DFT results

Ag2ZnSnS3 in C2 by r2SCAN+rVV10 → formation energy from the elements -0.45 eV/atom
ZnSnN2 in Pmc21 by r2SCAN+rVV10 → formation energy from the elements -0.15 eV/atom
ZnGa2S4 in I-42d by r2SCAN → formation energy from the elements -0.80 eV/atom
Au2RuO5 in P21/c by r2SCAN → formation energy from the elements -0.48 eV/atom
V2BeP in P21/m by r2SCAN → formation energy from the elements -0.66 eV/atom
Cr2SnBi4 in P4/mbm by r2SCAN+rVV10 → formation energy from the elements 0.14 eV/atom
LaTaON2 in Ima2 by r2SCAN+rVV10 → formation energy from the elements -2.28 eV/atom
BiIr2O7 in P21/c by r2SCAN+rVV10 → formation energy from the elements -0.89 eV/atom
LaNbF7 in P21/c by r2SCAN+rVV10 → formation energy from the elements -3.83 eV/atom
Cu3NiO6 in R-3m by r2SCAN+U → formation energy from the elements -0.66 eV/atom
Sc6Si in Cmcm, spin-unpolarized by r2SCAN → formation energy from the elements -0.24 eV/atom
LaMg2MnGaP4 in Cm by r2SCAN+rVV10 → formation energy from the elements -0.87 eV/atom
Ga2HfTaN5 in Cm by r2SCAN → formation energy from the elements -1.05 eV/atom
HfMo3O6 in C2 by r2SCAN → formation energy from the elements -2.29 eV/atom
BaSiBi2 in P21 by r2SCAN → formation energy from the elements -0.54 eV/atom
Ni7IrTa4Te8 in Cm by r2SCAN → formation energy from the elements -0.39 eV/atom